Computed values

## Ag2CuTaTe4 in P-42m
r2SCAN+rVV10 results
E$_{f}$: -0.25 eV atom⁻¹

## indium niobate in Pnc2
r2SCAN results
E$_{f}$: -2.49 eV atom⁻¹

## BaAg$_{2}$GeSe$_{2}$S$_{2}$ in C2
r2SCAN+rVV10 results
E$_{f}$: -0.88 eV atom⁻¹

## PdVF$_{6}$ in P$\bar{1}$
r2SCAN+U results
E$_{f}$: -2.42 eV atom⁻¹

## CaZrF6 in Cmme
r2SCAN results
E$_{f}$: -4.13 eV atom⁻¹

## Bi$_{4}$InSe$_{7}$ in P$\bar{3}$m1
r2SCAN+rVV10 results
E$_{f}$: -0.44 eV atom⁻¹

## Pr$_{2}$Ta$_{2}$O$_{7}$Cl$_{2}$ in C2/m
r2SCAN results
E$_{f}$: -3.27 eV atom⁻¹

## cubic double perovskite strontium zinc tungstate
r2SCAN results
E$_{f}$: -2.70 eV atom⁻¹